1. monoclinic La$_2$C$_2$O in C2/c: DFT-r2SCAN formation energy from the elements -1.42 eV/atom
2. tetragonal SrRhPdP$_2$ in I$\bar{4}$m2, (100)-oriented surface, 8.3 Å slab: OFR2 (remark: doubtful: it includes the strain energy of another functional's geometry) specific surface energy 0.92 J/m2
3. orthorhombic ZrTa$_3$Ga$_2$ in Fmm2, (110)-oriented surface, 4.5 Å slab: DFT-r2SCAN calculated energy gap 0.00 eV
4. orthorhombic Mg$_3$HgS$_4$ in Cmmm, neutral Hg antisite on the S site (next to 2 Hg and 4 Mg), 32-atom supercell, elemental reference states: DFT-PBEsol ΔE$_f$ 2.89 eV